Calculations on Y2Cu2In (P4/mbm, no. 127) with r2SCAN meta-GGA yield a plasma energy of 4.0 eV, a root mean square Fermi speed of 0.39 ×10⁶ m/s, a coupling weighted logarithmic mean phonon energy of 12 meV, a coupling weighted root mean square phonon energy of 14 meV, a lambda times mean square phonon energy of 110 meV² and a phonon energy below which half of lambda lies of 12 meV.

Calculations on EuNi2Si2 (I4/mmm, no. 139) with DFT (PBEsol) yield a plasma energy (carriers by spin, each) of 2.8 eV, a states at Fermi level (carriers by spin, each) of 0.49 per eV per atom, an electron phonon coupling lambda (carriers by spin, each) of 0.28 and a transport electron phonon coupling (carriers by spin, each) of 0.32.